Calculated properties

We ran DFT (r2SCAN) on ScAgHfSe4 (Imma) and found that its calculated E_gap is 0.65 eV.
When Sc5GeSeS4 (C2/m, No. 12) (+2.4% biaxial strain in the (010) plane) is calculated with hybrid DFT (HSE06), the calculated E_gap is 0.00 eV.
We ran r²SCAN0 on Ca4GeTe2S3 (C2, No. 5) (-2.4% uniaxial strain along [100]) and found that its calculated E_gap is 3.34 eV.
We ran DFT (PBEsol) on AlInPAs (Pmn21, No. 31) and found that its calculated E_gap is 1.20 eV.
We ran DFT (LDA) on BaPdAuGa (R3m) (on the lattice of BaPdCuGa) and found that its calculated E_gap is 0.00 eV.
We ran DFT (PBEsol) on HfVS4 (I-4, No. 82) (spins ferromagnetic) and found that its calculated E_gap is 0.00 eV.
When GaAlAu2SSe3 (P1, No. 1) is calculated with hybrid DFT (HSE06), the calculated E_gap is 2.24 eV.
When Ge6TiTe8 (R-3) is calculated with hybrid DFT (HSE06), the calculated E_gap is 1.03 eV.
When C6H8Cl2N2Pt (P2/c) is calculated with rVV10, the calculated E_gap is 1.24 eV.
We ran r²SCAN+rVV10 on Co4CaSrN4 (I422, No. 97) and found that its calculated E_gap is 0.00 eV.
When Sn2MgSb2 (R-3m, No. 166) is calculated with PBEsol+SOC, the calculated E_gap is 0.00 eV.
When HgSbAs (P3m1, No. 156) is calculated with r²SCAN+D3(BJ), the calculated E_gap is 0.00 eV.
When ReV (Imma, No. 74) is calculated with hybrid DFT (HSE06), the calculated E_gap is 0.00 eV.
We ran hybrid DFT (HSE06) on CoHfLiGe (F-43m, No. 216) and found that its calculated E_gap is 1.82 eV.
We ran DFT (r2SCAN) on RhBa3C3N3 (P63/m, No. 176) (at 2 GPa) and found that its calculated E_gap is 0.56 eV.
When SbO2IF8 (P21/c, No. 14) (at 4 GPa) is calculated with HSE06+D3(BJ), the calculated E_gap is 4.96 eV.